DFT results

With r²SCAN with HSE06 band edges, we obtain for B at an interstitial site in FeSi-type RuSi (chemical potentials referenced to the elemental phases) (remark: an unsure finite-size correction; a lower state may be missing; not checked against measurements) a defect formation energy with EF halfway between the VBM and CBM of 2.48 eV and a defect charge state q (EF at midgap) of 3 e.

Calculations on a substitutional Pt impurity at the Ta site in B-Ta2O5 (chemical potentials referenced to the elemental phases) with r²SCAN with HSE06 band edges (remark: not checked against measurements) yield a defect formation energy with EF halfway between the VBM and CBM of 9.45 eV and a defect charge state q (EF at midgap) of -1 e.

Calculations on Ta on In's site in zinc-blende InSb (F-43m) (with the pure elements as reservoirs) with r²SCAN+rVV10 with HSE06 band edges (remark: an unsure finite-size correction; not checked against measurements) yield a defect formation energy with EF halfway between the VBM and CBM of 2.57 eV and a defect charge state q (EF at midgap) of 1 e.

Calculations on Re on Ge's site in GeSi3 (P-4m2) (an ordered alloy, with the pure elements as reservoirs) with rev-vdW-DF2 with HSE06 band edges (remark: not checked against measurements) yield a defect formation energy with EF halfway between the VBM and CBM of 2.57 eV and a defect charge state q (EF at midgap) of -1 e.

With rev-vdW-DF2 with HSE06 band edges, we obtain for In on Si's site in alpha-Si3N4 (P31c) (on the 6c site with 4 N neighbours at a mean 1.74 Å, with the pure elements as reservoirs) (remark: not converged with the cell's size; not checked against measurements) a defect formation energy with EF halfway between the VBM and CBM of 4.15 eV and a defect charge state q (EF at midgap) of -1 e.

Calculations on a substitutional Sn impurity at the Te site in paratellurite (TeO2) (chemical potentials referenced to the elemental phases) with rev-vdW-DF2 with HSE06 band edges (remark: not checked against measurements) yield a defect formation energy with EF halfway between the VBM and CBM of -0.50 eV and a defect charge state q (EF at midgap) of 0.00 e.

Calculations on interstitial Ti in beta-Ga2O3 (C2/m) (with the pure elements as reservoirs) with r²SCAN with HSE06 band edges (remark: a lower state may be missing; an unsure finite-size correction; not checked against measurements) yield a defect formation energy with EF halfway between the VBM and CBM of -3.40 eV and a defect charge state q (EF at midgap) of 4 e.

With rev-vdW-DF2 with HSE06 band edges, we obtain for Mo at an interstitial site in wurtzite GaN (chemical potentials referenced to the elemental phases) (remark: a lower state may be missing; not checked against measurements) a defect formation energy with EF halfway between the VBM and CBM of 7.50 eV and a defect charge state q (EF at midgap) of 2 e.

With HSE06, we obtain for Ta at an interstitial site in monoclinic WO3 (P21/c) (chemical potentials referenced to the elemental phases) (remark: a lower state may be missing; an unsure finite-size correction; a hybrid suits this metal reservoir poorly; not checked against measurements) a defect formation energy with EF halfway between the VBM and CBM of -9.04 eV, a defect charge state q (EF at midgap) of 5 e and a formation energy E_f of the defect with charge +5 for a Fermi level at the top of the valence band of -16.83 eV.

With rev-vdW-DF2 with HSE06 band edges, we obtain for a substitutional Pb impurity at the Hf site in orthorhombic ordered Hf0.5Zr0.5O2 (Cmmm) (chemical potentials referenced to the elemental phases) (remark: not checked against measurements) a defect formation energy with EF halfway between the VBM and CBM of 8.36 eV and a defect charge state q (EF at midgap) of 0.00 e.

With rev-vdW-DF2 with HSE06 band edges, we obtain for a substitutional Fe impurity at the Al site in alpha-Al2O3 (chemical potentials referenced to the elemental phases) (remark: not checked against measurements) a defect formation energy with EF halfway between the VBM and CBM of 5.24 eV and a defect charge state q (EF at midgap) of 0.00 e.

With rev-vdW-DF2 with HSE06 band edges, we obtain for Mn at an interstitial site in 2H-WS2 (chemical potentials referenced to the elemental phases) (remark: a lower state may be missing; not checked against measurements) a defect formation energy with EF halfway between the VBM and CBM of 2.21 eV and a defect charge state q (EF at midgap) of 1 e.